Computed values

We ran OFR2 on LuPd2Si2 (I4/mmm, #139) and found that its average DOS within approximately ±0.4 eV of the Fermi level is 0.483 states/eV per atom. We ran mBEEF on RuIr3Si2 (Pmc21, #26) and found that its average DOS within approximately ±0.4 eV of the Fermi level is 0.486 states/eV per atom. We ran WC on Zr2Si (I4/mcm, #140) and found that its average DOS within approximately ±0.4 eV of the Fermi level is 0.603 states/eV per atom. We ran hybrid DFT (HSE06) on a substitutional Ru impurity at the Rh site (RuRh) in RhIn2 (P4/mmm, #123) (1 of 8 replaced) and found that its average DOS within approximately ±0.4 eV of the Fermi level is 0.389 states/eV per atom. We ran DFT (PBEsol) on a substitutional Pt impurity at the Ir site (PtIr) in D019 MoIr3 (1 of 18 replaced) and found that its average DOS within approximately ±0.4 eV of the Fermi level is 0.658 states/eV per atom. We ran DFT (LDA) on neutral Au on the In site (AuIn) (site 4 of 4) in Au5Ag3In6Sn2 (Pmm2, #25) (cell size N_atoms = 32) and found that its average DOS within approximately ±0.4 eV of the Fermi level is 0.337 states/eV per atom. We ran DFT (LDA) on a substitutional Al impurity at the In site (AlIn) in MgCu4In (F-43m, #216) (1 of 4 replaced) and found that its average DOS within approximately ±0.4 eV of the Fermi level is 0.387 states/eV per atom. We ran BEEF-vdW on a substitutional Se impurity at the Te site (SeTe) (6-fold site) in Nb3Te4 (P63/m, #176) (1 of 16 replaced) and found that its average DOS within approximately ±0.4 eV of the Fermi level is 0.452 states/eV per atom. We ran vdW-DF3-opt1 on Zr3Ta4C7 (P1, #1) and found that its average DOS within approximately ±0.4 eV of the Fermi level is 0.281 states/eV per atom. When a neutral S vacancy (site 4 of 4) in TaMoS4 (P1) (36-atom cell) is calculated with r2SCAN+D3(BJ), the average DOS within approximately ±0.4 eV of the Fermi level is 0.359 states/eV per atom. We ran DFT (PBEsol) on neutral Hf on the Si site (HfSi) in HfNi9Si2 (P4/mmm, #123) (cell size N_atoms = 48) and found that its average DOS within approximately ±0.4 eV of the Fermi level is 0.509 states/eV per atom. When a neutral Se vacancy (VSe) (site 2 of 8) in TaNbW2Se8 (P3m1, #156) (cell size N_atoms = 36) is calculated with hybrid DFT (HSE06), the average DOS within approximately ±0.4 eV of the Fermi level is 0.325 states/eV per atom. When IrWO4 (I41md, #109) is calculated with SCAN, the average DOS within approximately ±0.4 eV of the Fermi level is 0.450 states/eV per atom. When BaSrIr2Rh4In8 (P2/m, #10) is calculated with rev-vdW-DF2, the average DOS within approximately ±0.4 eV of the Fermi level is 0.529 states/eV per atom. When As at a substitutional site (AsNb) in Nb (with 6.25% arsenic) is calculated with DFT (r2SCAN), the average DOS within approximately ±0.4 eV of the Fermi level is 1.099 states/eV per atom. We ran DFT (r2SCAN) on FeTi2Si2 (C2/m, #12) (remark: doubtful: the average over energy may be far from the value at the Fermi level itself, and can even change the other way) and found that its average DOS within approximately ±0.4 eV of the Fermi level is 0.597 states/eV per atom.